Computed values

Crystal; Space group; Functional; 11 component of the elastic stiffness tensor in Voigt notation [GPa]; 12 component of the elastic stiffness tensor in Voigt notation [GPa]; 13 component of the elastic stiffness tensor in Voigt notation [GPa]; 33 component of the elastic stiffness tensor in Voigt notation [GPa]; 44 component of the elastic stiffness tensor in Voigt notation [GPa]; 14 component of the elastic stiffness tensor in Voigt notation [GPa]
Ba4Mn3HfO12; R-3m, No. 166; r²SCAN+U; 246; 78.0; 71.1; 287; 47.2; -0.4